| crystal | system | theory | remark | minimum energy thermochemically required for the reaction at 0 K [eV] |
|---|---|---|---|---|
| the gas-phase dissociative electron attachment e⁻ + Ru(PF3)2 → Ru(PF3) + PF3⁻ | - | ωB97M-V//ωB97X-D3(BJ) | not checked against measurements; a ground state's spin is unsure | 1.88 |
| the gas-phase dissociative electron attachment e⁻ + GeClBr → GeCl + Br⁻ | - | ωB97M-V//ωB97X-D3(BJ) | not checked against measurements | 0.15 |
| gas-phase ion-pair dissociation e⁻ + BH(CO) → B(CO)⁺ + H⁻ + e⁻ | - | PBE0-D3(BJ)//ωB97X-D3(BJ) | not checked against measurements | 12.96 |
| gas-phase ion-pair dissociation e⁻ + AsCl2 → AsCl⁺ + Cl⁻ + e⁻ | - | CCSD(T)//ωB97X-D3(BJ) | not checked against measurements | 8.49 |
| the gas-phase dissociative ionization e⁻ + MoOCl2 → MoOCl⁺ + Cl + 2 e⁻ | - | B2GP-PLYP-D3(BJ)//ωB97X-D3(BJ) | not checked against measurements | 12.65 |
| the gas-phase ion-pair formation e⁻ + GaMe(nPr) → Ga(nPr)⁺ + CH3⁻ + e⁻ | - | r2SCAN-D4//ωB97X-D3(BJ) | not checked against measurements | 8.76 |
| dissociative electron ionisation of an isolated GeOCl2 molecule giving neutral GeOCl, Cl⁺ and 2 outgoing electrons | - | ωB97M-V//ωB97X-D3(BJ) | not checked against measurements | 16.26 |
| the gas-phase dissociative ionization e⁻ + NbEtF4 → NbEtF3 + F⁺ + 2 e⁻ | - | PBE0-D3(BJ)//ωB97X-D3(BJ) | not checked against measurements | 22.67 |
| gas-phase dissociative electron attachment e⁻ + ZnH(tBu) → Zn(tBu) + H⁻ | - | B2GP-PLYP-D3(BJ)//ωB97X-D3(BJ) | not checked against measurements | 2.57 |
| dissociative electron ionisation of an isolated RhCl(PF3)2 molecule giving neutral Rh(PF3)2, Cl⁺ and 2 outgoing electrons | - | r2SCAN-D4//ωB97X-D3(BJ) | not checked against measurements | 16.86 |
| gas-phase dissociative electron attachment e⁻ + MoCl2(OMe) → MoCl2 + OCH3⁻ | - | B2GP-PLYP-D3(BJ)//ωB97X-D3(BJ) | not checked against measurements | 2.47 |
| the gas-phase dissociative ionization e⁻ + CoOF → CoF + O⁺ + 2 e⁻ | - | r2SCAN-D4//ωB97X-D3(BJ) | not checked against measurements; a ground state's spin is unsure | 18.70 |
| dissociative attachment (e + FeI → Fe + I⁻, gas phase) | - | CCSD(T)//ωB97X-D3(BJ) | not checked against measurements; a ground state's spin is unsure | -0.85 |
| gas-phase ion-pair formation e⁻ + InMe2(iPr) → InMe2⁻ + iPr⁺ + e⁻ | - | PBE0-D3(BJ)//ωB97X-D3(BJ) | not checked against measurements | 8.34 |
| the gas-phase dissociative electron attachment e⁻ + GeH2(py) → GeH(py)⁻ + H | py: pyridine | r2SCAN-D4//ωB97X-D3(BJ) | not checked against measurements | 1.92 |
| gas-phase ion-pair formation e⁻ + Al(CH2tBu)Cl2 → Al(CH2tBu)Cl⁺ + Cl⁻ + e⁻ | - | ωB97M-V//ωB97X-D3(BJ) | not checked against measurements | 7.85 |
| gas-phase ion-pair formation e⁻ + RhCp(CO)(OH2) → RhCp(CO)⁻ + H2O⁺ + e⁻ | - | PBE0-D3(BJ)//ωB97X-D3(BJ) | not checked against measurements | 11.63 |
| the gas-phase dissociative electron attachment e⁻ + Si(O)H(OH) → Si(O)H + OH⁻ | - | B2GP-PLYP-D3(BJ)//ωB97X-D3(BJ) | not checked against measurements | 3.64 |
| reaction AgS(g) + e⁻ → Ag⁺(g) + S⁻(g) + e⁻ | - | B2GP-PLYP-D3(BJ)//ωB97X-D3(BJ) | not checked against measurements | 7.77 |
| process CH2(SiH3)2(g) + e⁻ → SiH3CH2SiH2⁺(g, rearranged) + H(g) + 2e⁻ | parent molecule: 1,3-disilapropane | B2GP-PLYP-D3(BJ)//ωB97X-D3(BJ) | not checked against measurements | 10.42 |
| gas-phase ion-pair formation e⁻ + Si(NH2)(NMe2) → Si(NH2)⁺ + NMe2⁻ + e⁻ | - | PBE0-D3(BJ)//ωB97X-D3(BJ) | not checked against measurements | 10.15 |
| gas-phase dissociative electron attachment e⁻ + Pt(CO)2(NCMe) → Pt(CO)2⁻ + MeCN | NCMe: acetonitrile | B2GP-PLYP-D3(BJ)//ωB97X-D3(BJ) | not checked against measurements | -0.42 |
| gas-phase EI fragmentation SiH2Cl2 + e⁻ → [SiHCl2]⁺ + H + 2e⁻ | - | CCSD(T)//ωB97X-D3(BJ) | not checked against measurements | 11.69 |
| Br-loss channel forming FeOBr⁻ in DEA to gaseous FeOBr2 | - | ωB97M-V//ωB97X-D3(BJ) | not checked against measurements; unsure, as CCSD(T) disagrees | -1.27 |
| electron-impact fragmentation of InH(OH2) gas into the anion InH⁻ and the cation H2O⁺ | - | r2SCAN-D4//ωB97X-D3(BJ) | not checked against measurements | 12.21 |
| dissociative electron attachment to gas-phase NCl2Br yielding Br⁻ and NCl2 | - | PBE0-D3(BJ)//ωB97X-D3(BJ) | not checked against measurements | -2.33 |
| gas-phase dissociative electron attachment e⁻ + WCp → W⁻ + Cp | - | PBE0-D3(BJ)//ωB97X-D3(BJ) | not checked against measurements; a ground state's spin is unsure; a structure keeps a stray imaginary mode | 2.55 |
| gas-phase dissociative electron attachment e⁻ + Sn(OH)(acac) → Sn(acac) + OH⁻ | acac: acetylacetonato | ωB97M-V//ωB97X-D3(BJ) | not checked against measurements | 2.38 |
| the gas-phase dissociative electron attachment e⁻ + RhCp(thf) → Rh(thf) + Cp⁻ | thf: tetrahydrofuran | ωB97M-V//ωB97X-D3(BJ) | not checked against measurements; a ground state's spin is unsure | 1.62 |
| dissociative electron ionisation of an isolated CF3CH2CF3 molecule giving neutral CF3CH2CF2, F⁺ and 2 outgoing electrons | parent molecule: 1,1,1,3,3,3-hexafluoropropane | ωB97M-V//ωB97X-D3(BJ) | - | 22.83 |
| dissociative attachment (e + AuO → Au + O⁻, gas phase) | - | PBE0-D3(BJ)//ωB97X-D3(BJ) | not checked against measurements; includes a large, rough spin-orbit shift | 0.84 |
| gas-phase dissociative ionization e⁻ + TaCl4(acac) → TaCl4⁺ + acac + 2 e⁻ | acac: acetylacetonato | r2SCAN-D4//ωB97X-D3(BJ) | not checked against measurements | 11.42 |